HSE06-D3(BJ)//r2SCAN+rVV10 predicts that the reaction Ge2H6(g) + H* → GeH3* + GeH4(g) (exchange with a surface group; the molecule's Ge atom gives one of its own H atoms to the leaving group, and takes the surface's) at a surface Si atom on Si(111):H (A = 1.15 nm² per surface cell) (remark: not checked against measurements) has an energy of adsorption before reaction, with negative values for bound states of -0.36 eV, an energy change on going from the separated reactants to the separated products of -0.29 eV, an E_rxn with the gaseous product still adsorbed, relative to the separated reactants of -0.54 eV and an energy cost of desorbing the gaseous product from the surface of 0.25 eV.